First-principles data

DFT-r2SCAN run on amorphous In-Ga-Zn-O (In:Ga:Zn = 1:3:2), O atom (bonded to 2 Ga; 3.43 Å from the defect) at an O vacancy (charge 0; the missing O was bonded to 2 In and 1 Ga; nearest metals In at 1.3 Å, In at 1.8 Å, Ga at 2.9 Å, Zn at 3.3 Å and Zn at 3.5 Å) (remark: such values missed their lab check; a learned potential made the glass) finished: ¹⁷O quadrupolar coupling constant C_Q = -4.85 MHz, electric-field-gradient (EFG) asymmetry η = 0.65
rev-vdW-DF2 run on Ru(Me-amd)(CO)2 adsorbed on Ru(10-15) precovered with 23.6 B per nm², 1.69 nm² cell, Me-amd: N,N'-dimethylacetamidinate (remark: this method missed its lab check on clean surfaces; the search may have missed a lower arrangement of the layer) finished: formation energy referenced to solid Ru and gas-phase CH₄, NH₃, H₂O and H₂ = 4.16 eV
LAK on r²SCAN geometries run on a-InZnO (In:Zn = 2:1), O atom (bonded to 2 In and 2 Zn; 3.44 Å from the defect) at an O vacancy (charge +2; the missing O was bonded to 3 In; nearest metals In at 2.0 Å, In at 2.5 Å, In at 3.4 Å, In at 3.5 Å and In at 3.7 Å) (remark: such values missed their lab check; a learned potential made the glass) finished: ¹⁷O quadrupolar coupling constant C_Q = 3.75 MHz
DFT-r2SCAN run on monoclinic ZrO2 (space group P21/c), La on Zr's site next to interstitial H, charge 0, atom: O with 1 H at 0.98 Å, 2 Zr at 2.20 Å, 1 La at 2.46 Å and 1 O at 2.55 Å, 1.0 Å from the defect finished: net Bader charge on O in the ground state = -1.38 e, O Bader charge variation ΔQ with respect to the perfect lattice = -0.08 e
rev-vdW-DF2//r²SCAN+rVV10 run on O-adsorbed Ta(110) (θ = 4.3 O/nm², initially adsorbate-free surface), 0.92 nm^2 surface supercell (remark: r2SCAN+rVV10 missed its lab check on level shifts) finished: E_vac − E_F = 4.51 eV, work function shift with respect to the unmodified surface = -0.43 eV
r²SCAN+rVV10 run on Ga-substituted Pbca Hf₀.₅Zr₀.₅O₂ (antipolar orthorhombic), Ga/(all cations) = 12.5%, compensating O vacancy site fraction = 3.12%, epitaxially strained to the (111) plane of the polar phase at 0% biaxial strain, in its own lowest-energy orientation, single Hf₁₄Zr₁₄Ga₄O₆₂ SQS finished: mean net Bader charge of Ga = 2.01 e, mean net Bader charge of Hf = 2.72 e, mean net Bader charge of Zr = 2.69 e, mean net Bader charge of O = -1.35 e
PBEsol on HSE06 geometries run on monoclinic HfO₂ (space group P2₁/c, no. 14), Sn_Hf-Cuᵢ, charge +2, spin 1/2, about C1 symmetry, nucleus: Cu with 4 O at 1.90 to 1.93 Å, 1 Sn at 2.53 Å and 1 Hf at 2.56 Å, part of the defect and with the most spin finished: Voronoi spin population of the atom = 0.517 electrons
PBE0-D3(BJ) on r²SCAN+rVV10 geometries run on Si₃₀B₈O₇₂ model of borosilicate glass with four B for every 15 Si, reaction B-O + H2 → B-H + H-O of one molecule with one B-O bond, single representative site, bond length 1.36 Å, bond angle 149° at the leaving O, nearest neighbors 3 O for the attacked B and 1 B and 1 Si for the leaving O (remark: not checked against measurements; the glass is a bond-switching model) finished: pre-reaction complex (PRC) formation energy from the free gas molecule and the empty glass host = -0.11 eV
BEEF-vdW on rev-vdW-DF2 geometries run on bare wurtzite ZnO(10-10), ordered monolayer of the alcohol C18H38O (R-OH → RO* + H*, R = octadecyl, H* on a surface anion) (remark: not checked against measurements; a small difference, which magnifies errors; at one density or more, protons moved, so the layer isn't quite the equation's product) finished: reaction energy per additional molecule as coverage goes from 2.98 to 3.98 nm⁻² (negative if favourable) = -2.4 eV, reaction energy per additional molecule as coverage goes from 3.98 to 4.47 nm⁻² (negative if favourable) = -1.8 eV
DFT-r2SCAN run on MgF2 (space group P42/mnm), rutile-type structure, in tension along [001], other stresses relaxed (remark: past the first instability in r2SCAN) finished: strain energy at 35% tensile strain = 378.1 meV per atom, strain energy at 37.5% tensile strain = 413.8 meV per atom, strain energy at 40% tensile strain = 448.9 meV per atom
DD-r²SCAN run on α-Al₂O₃, Moᵢ, μ_tot(q = +5) = 1 μB, μ_tot(q = +4) = 2 μB (remark: the same atoms are lower as another defect; an unsure charge correction; such values missed their lab check) finished: vertical emission energy for radiative electron capture at charge state +5 = 7.71 eV, vertical photoionisation energy for electron release from charge state +4 = 10.04 eV, vertical emission energy for radiative capture of a hole by the defect in charge state +4 = 0.11 eV, vertical valence-band-to-defect transition energy, initial charge +5 = 2.44 eV
rev-vdW-DF2//r²SCAN+rVV10 run on bilayer-stepped 4H-SiC(0001), otherwise H-saturated, reaction SiF4(g) → SiF3* + F* (dissociative adsorption; SiF3 goes to the C atom and F to the Si atom) at an atom of a step's edge and the lower terrace's nearest (bare C and bare Si), periodic surface cell, 2.62 nm² (remark: not checked against measurements) finished: adsorption energy prior to reaction, negative for binding = -0.21 eV, E(product) − E(separated reactants) = -3.14 eV
DFT-r2SCAN run on an N dangling bond (backed by two Si and one Ga) with added F near the interface of Si3N4 on the polar faces of GaN, 1.4 Å into the amorphous Si3N4 from interface 1, the Ga face, (0001), of GaN against Si3N4 (remark: one site in one model; the site was built around H, so may be tight; a lower structure may be missing; not checked against measurements) finished: E_bind(F) referenced to F interstitial 4.7 Å deep in a-Si₃N₄, E_F = (E_V + E_C)/2 of GaN, positive for binding = -1.97 eV, binding energy of F referenced to interstitial F (4.7 Å into the amorphous Si₃N₄), Fermi energy at the CBM of GaN, positive = bound = -4.33 eV
HSE06 on r²SCAN geometries run on amorphous In-Ga oxide (In:Ga = 2:1), In atom (bonded to 6 O at 2.08 to 2.41 Å), defect-free, quenched sample 7 (remark: such values missed their lab check, which had only other elements; a learned potential made the glass) finished: C_Q(¹¹⁵In) = -235 MHz
TASK on r²SCAN geometries run on heavily C-doped InN (P6₃mc) at a doping level of 8.9×10²⁰ cm⁻³ (2.78% of In replaced), periodic array of neutral dopants, undoped r2SCAN lattice, site symmetry m, no SOC (remark: the same calculation in HSE06 missed its lab check) finished: calculated change in E_g on adding as many electrons to the undoped host in jellium = -0.047 eV, blue shift of the absorption edge of the undoped host at the same electron concentration in jellium = 1.662 eV, electron optical mass in the jellium-doped pure host at equal carrier density = 0.391 m0, unscreened plasma energy ħω_p of the undoped host at the same electron density in jellium = 1.77 eV
HSE06 band edges on the r²SCAN+rVV10 line-up run on orthorhombic (Pca2_1) HfO₂(111) ferroelectric capacitor with Ru(0001) electrodes at zero bias, 6 cation planes thick, hcp Ru strained to fit the film, abrupt single-domain model, polarization counted from cubic fluorite, with 1/2 N added for each outermost cation at its top interface, polarized away from the top interface (remark: this method missed its lab check) finished: φ_Bn at the interface where P points from the electrode into the film = 2.91 eV, electron Schottky barrier height with polarization pointing toward the interface = 2.74 eV, p-type SBH (polarization away from the interface) = 3.20 eV, p-type Schottky barrier with polarisation pointing towards the interface = 3.37 eV